Calculated properties

1. LiIrPb<sub>2</sub>O<sub>6</sub> (R3), substitutional gallium on the lead site (Ga<sub>Pb</sub>) (site 2 of 2), 1 of 8 replaced: r2SCAN+SOC ΔE<sub>sub</sub> -1.41 eV
2. V<sub>3</sub>Cr<sub>5</sub> (Cmmm), substitutional manganese on the vanadium site (Mn<sub>V</sub>) (site 1 of 2), 1 of 12 replaced: HSE ΔE<sub>sub</sub> 1.66 eV